Calculated properties

| Compound | Symmetry | Case | Method | Remark | Result |
|---|---|---|---|---|---|
| rutile germanium oxide | P4$_{2}$/mnm | hydrogen–arsenic defect pair (H$_\text{i}$–As$_\text{Ge}$), charge +1, spin 1/2, about C1 symmetry | r2SCAN on HSE06 geometries | this charge is never the stable one | net spin magnetization summed over all As sites 0.31 electrons; net spin magnetization summed over all Ge sites 0.07 electrons; net spin magnetization summed over all H sites 0.00 electrons; net spin magnetization summed over all O sites 0.63 electrons |
| GaAs (gallium(III) arsenide) | - | hydrogen–tin defect pair (H$_\text{i}$–Sn$_\text{Ga}$), charge +1, spin 1/2, about C3v symmetry | PBEsol on HSE06 geometries | this charge is never the stable one | net spin magnetization summed over all As sites 0.48 electrons; net spin magnetization summed over all Ga sites 0.16 electrons; net spin magnetization summed over all H sites 0.10 electrons; net spin magnetization summed over all Sn sites 0.25 electrons |